CuZnAs (space group P3̄m1) by HSE06 => calculated band gap 0.00 eV
Fe2AlSi (space group P4/mmm) by SOGGA => density of states within about 0.4 eV of the Fermi level 0.858 states/eV per atom
Cs₂PbCrCl₆ (space group I4/m), tin on the lead site (Sn_Pb), 1 in 4 by HSE06 (remark: doubtful: it includes the strain energy of another functional's geometry) => substitution energy 0.60 eV
BaCu₆As₂ (space group P4/mmm) by optB88-vdW => density of states within about 0.4 eV of the Fermi level 0.294 states/eV per atom
Zr₃Nb₂Ge₃ (space group P6₃/mcm), neutral germanium-site vacancy (V_Ge), 32-atom cell, from the pure elements by optB88-vdW (remark: doubtful: it includes the strain energy of another functional's geometry) => formation energy 3.41 eV
Sc₂Sb, (101) thin film, about 7 Å thick, with Cu for the outermost Sc by HSE06 => density of states within about 0.2 eV of the Fermi level 0.245 states/eV per atom
Cu₂GeS₃ (copper germanium sulphide) (space group Imm2), (100) surface, 7.5 Å film by r2SCAN+SOC (remark: doubtful: it includes the strain energy of another functional's geometry) => surface energy 0.40 J/m²
Ti₄NO (110) surface (space group I4₁md), 12.3 Å film by LDA => density of states within about 0.2 eV of the Fermi level 1.087 states/eV per atom
LaMnRuP2 (space group I-4m2) by HSE06 (remark: doubtful: it includes the strain energy of another functional's geometry) => formation energy -0.74 eV per atom
Ga₄AlN₂P₃ (space group R3m) by HSE06 (remark: doubtful: it includes the strain energy of another functional's geometry) => formation energy -0.33 eV per atom
Y₅SiSe₄ (space group I4/m), neutral native selenium interstitial (Seᵢ), 30-atom cell by PBEsol => density of states within about 0.4 eV of the Fermi level 0.362 states/eV per atom
TiHf₄NbC₆ (space group P3m1), nitrogen on the carbon site (N_C) (site 1 of 6), 1 in 24 by PBEsol => density of states within about 0.4 eV of the Fermi level 0.201 states/eV per atom